CuAu-I ordered In0.5Ga0.5As (No. 115), H at an interstitial site paired with a S dopant on an As site (H(i)–S(As)), In and Ga in alternate (001) planes (the real alloy is mostly random), charge 0, Cs symmetry, local vibrational mode: the 3rd highest of 5, a bend or wag of H across its bond to Ga | r2SCAN | harmonic frequency shift on replacing the defect's hydrogen with deuterium: -201.3 cm-1 | harmonic isotopic frequency ratio ω_H/ωD (D substituted for the H atom of the defect): 1.406
pristine Ir(111), ordered monolayer of the alcohol C18H38O (R-OH → RO* + ½ H2, R = octadecyl), 5.24 molecules per nm², 1 per cell | optB88-vdW on rev-vdW-DF2 geometries (remark: this kind of calculation missed its lab check; such changes were mostly too negative; noisy by about 0.05 eV) | ΔΦ: -1.17 eV
reactant complex (RC) for the ligand-exchange reaction ScHCl2 + SiH4 → ScH2Cl + SiH3Cl in the gas phase, singlet | ωB97X-D3(BJ) | Si–Cl distance (bond formed in the reaction): 4.09 Å | silicon-chlorine bond order from Mayer analysis for the bond that the reaction forms: 0.00
diffusion of Sn along the coincidence interface between Rh(111) and Ti-terminated TiN(111), matched at 16:13 surface cells, rotated by 13.9°, TiN strained by -0.4% and -0.4% | r2SCAN (remark: this method missed its lab check; an idealized interface; metastable, as the host can rebuild around the defect) | Q ∥ [-101] (incl. any defect formation): 3.12 eV | Q ∥ [1-21] (incl. any defect formation): 3.12 eV | activation energy in the easiest direction minus the bulk value: -0.30 eV | activation enthalpy of s·δ·Dgb relative to volume diffusion, lowest-energy direction: -0.50 eV
Os (osmium) (No. 194), C diffusing interstitially, in the fastest direction, along [001] | r2SCAN + harmonic transition-state theory (remark: this method missed its lab check on diffusivities) | common logarithm of the diffusion constant in m² s⁻¹ at 100 °C: -25.1 | common logarithm of the diffusion constant in m² s⁻¹ at 400 °C: -16.8 | common logarithm of the diffusion constant in m² s⁻¹ at 800 °C: -12.9 | activation energy for diffusion from the Arrhenius slope at 400 °C: 1.39 eV | log10 of the diffusion pre-exponential factor D0 (m²/s) at 400 °C: -6.3
gaseous Pd(allyl), name: (allyl)palladium | binary-encounter-Bethe (BEB) theory on G0W0 levels//ωB97X-D3(BJ) (remark: not checked against measurements) | maximum total electron-impact ionization cross section: 16.6 Å² | electron ionization (EI) cross-section peak energy: 72 eV
polar Pca2₁ ZrO2 with cation-site fractions of 6.25% Sc and 3.12% Mo, stress-free, one quasi-random Zr29Sc2MoO64 cell, lowest unconstrained path found for polarization reversal in 32 formula units | r2SCAN+rVV10 (remark: not checked against measurements) | polarization reversal barrier: 30.2 meV per formula unit
amorphous In-Ga-Zn oxide (In:Ga:Zn = 4:2:3), O atom (bonded to 1 In, 1 Ga and 1 Zn; 3.02 Å from the defect) at interstitial H (charge -1; as H on metal; nearest metals Zn at 1.6 Å, In at 2.0 Å, Zn at 2.7 Å, Zn at 2.8 Å and Zn at 3.1 Å) | r2SCAN (remark: such values missed their lab check; a learned potential made the glass; usually not the lowest form at this charge; includes a lasting rearrangement of the glass) | electric quadrupole coupling constant C_Q of the O-17 nucleus: 5.25 MHz | η (EFG): 0.85
rutile SnO2(110) bearing terminal and bridging OH at 4.7 and 4.7 nm⁻² respectively, surface O atom (bonded to 2 Sn, and to Ga of the adsorbate; 0.7 Å below the adsorbate-free surface's top heavy atom) beside the adsorbed product of the step O-GaEt2* + H2O → O-GaEt(OH)* + C2H6 (earlier: GaEt3 binds at O-H and loses Et as C2H6), coverage 0.78 per nm² | r2SCAN+rVV10 (remark: the product may have lower forms) | bond length d(O-Sn): 2.06 Å | O(surface)-Ga(adsorbate) bond distance: 1.91 Å
(CH3)3CN-precovered Mo(321) (3.0 (CH3)3CN per nm²) with adsorbed HCOO, 1.67 nm² cell | optB88-vdW//rev-vdW-DF2 (remark: the same calculation in rev-vdW-DF2 missed its lab check on clean surfaces; the layer rearranges into a higher form than its reference, and a lower one may exist; the layer has a lower arrangement that the search missed; the search may have missed a lower arrangement of the layer; the clean surface's cell may differ in width) | coverage-induced change in adsorption energy from the clean surface (positive if weaker): 0.07 eV
ordered In0.25Al0.75As (No. 215), Ir dopant on an In site (Ir(In)), an ordered alloy | r2SCAN (remark: the spin is unsure) | N_unpaired (q = +2): 0.0 | N_unpaired (q = +1): 1 | Ir site-projected magnetic moment inside the PAW augmentation sphere, defect charge +1: 0.41 Bohr magnetons
a-In-Zn-O (cation ratio In:Zn = 1:2), O atom (bonded to 4 Zn at 1.92 to 2.04 Å), defect-free, quenched sample 7 | r2SCAN (remark: such values missed their lab check; a learned potential made the glass) | electric quadrupole coupling constant C_Q of the O-17 nucleus: -1.14 MHz | η (EFG): 0.75